* Ru(acac)3* ⟶ Ru(CH$_{3}$C(O)CHC(CH$_{2}$)O)(acac)2* + H* over Ru(0001) at a precoverage of 5.7 CO nm⁻², 1.59 nm² cell, acac: acetylacetonate: optB88-vdW//rev-vdW-DF2 (remark: the same calculation in rev-vdW-DF2 missed its lab check on clean surfaces' barriers; any barrier to entering the layer is left out) energy of the transition state relative to the gas-phase reactant -2.64 eV
* surface reaction HCOOH_ads → CHOH_ads + O_ads on Mo(321) with 3.0 × 10¹⁴ cm⁻² of preadsorbed (CH$_{3}$)$_{3}$CN, 1.67 nm² cell: RPBE//rev-vdW-DF2 (remark: the layer has a lower arrangement that the search missed; counts from the reactant's rearranged layer; the search may have missed a lower arrangement of the layer; any barrier to entering the layer is left out) energy of the transition state relative to the gas-phase reactant 0.77 eV